DFT-LDA predicts that orthorhombic magnesium silicon nitride has a mean electron mass of 0.36 electron masses.

r²SCAN gives Rb2CaH4 (I4/mmm) (-2% biaxial strain in the (110) plane) a mean electron mass of 0.78 electron masses.

GGA-PBE gives NbO10PTa2 (#6) (remark: doubtful) a mean electron mass of 0.91 electron masses.

r²SCAN gives Cu2ScAlO4 (C2/m) (-0.5% uniaxial strain along [010]) a mean electron mass of 0.68 electron masses.

r²SCAN gives CdMgSe2 (#156) a mean electron mass of 0.16 electron masses.

r2SCAN+rVV10 gives Tl3TaSe4 (I-43m) a mean electron mass of 0.56 electron masses.

GGA-PBEsol predicts that Ge2O8SiSn (#12) (ε_biax = -0.5% in the (001) plane) has a mean electron mass of 0.26 electron masses.

GGA-PBE predicts that Hg2Mg5SeTe6 (#44) has a mean electron mass of 0.13 electron masses.